Computed values

DFT-r2SCAN run on Y2MgGeO6 [#146] finished: net moment = 0.00 μB/atom
r2SCAN+rVV10 run on cesium silver gold fluoride (Cs2AgAuF6) [#139] finished: net moment = 0.00 μB/atom
r2SCAN+rVV10 run on ZnAlS2Br [#156] finished: net moment = 0.00 μB/atom
r2SCAN+D4 run on BiAsTeSe2 [P21/c] finished: net moment = 0.00 μB/atom